First-principles data

r2SCAN meta-GGA predicts that ZnGaNO (Pca21) (-1.5% uniaxial strain along [100]) has a distance from Ga to its farthest first-shell neighbor of 1.931 Å and an average strain perpendicular to the loading direction of 0.450 %.
r2SCAN meta-GGA gives Y4Pt3Ga (Pmm2) (-2% biaxial strain in the (001) plane) a distance from Ga to its farthest first-shell neighbor of 3.169 Å and an ε$_{⊥}$ (normal to the (001) plane) of 2.360 %.
r2SCAN+D3(BJ) gives C$_{2}$H$_{12}$Ga$_{2}$N$_{2}$ (P2$_{1}$/c, #14) (at 4 GPa) a distance from Ga to its farthest first-shell neighbor of 1.568 Å and a relative volume change of -18.15 %.
r2SCAN meta-GGA predicts that Ga3Al3N5P (Pmm2) has a distance from Ga to its farthest first-shell neighbor of 1.991 Å.
HSE06 hybrid DFT predicts that Ga$_{5}$Al$_{3}$P$_{8}$ (Amm2, #38) has a distance from Ga to its farthest first-shell neighbor of 2.370 Å.
HSE06 hybrid DFT predicts that Cu$_{2}$Ga$_{4}$S$_{6}$IBr (P1, #1) (at 6 GPa) has a distance from Ga to its farthest first-shell neighbor of 2.489 Å and a relative volume change of -9.993 %.
r2SCAN meta-GGA predicts that Au$_{2}$GaPb$_{2}$ (Cmc2$_{1}$, #36) (-1.5% uniaxial strain along [100]) has a distance from Ga to its farthest first-shell neighbor of 3.402 Å and an average strain perpendicular to the loading direction of 0.725 %.
r2SCAN meta-GGA gives Cu12Ga3Ge (Fmm2) (+1% biaxial strain in the (100) plane) a distance from Ga to its farthest first-shell neighbor of 2.657 Å and an ε$_{⊥}$ (normal to the (100) plane) of -0.697 %.